At the DFT-r2SCAN level, a Ge monovacancy near the interface between HfO<sub>2</sub> and Ge(001) (7.5 Å inside the Ge from Ge/HfO<sub>2</sub> interface 1 (top (001) face of Ge), site with 4 bonds to Ge) (remark: one site in one model; shallow levels aren't counted) shows a charge state of lowest formation energy with E<sub>F</sub> at the germanium valence band edge of -1 e and a q at E<sub>F</sub> = E<sub>CBM</sub> of Ge of -2 e.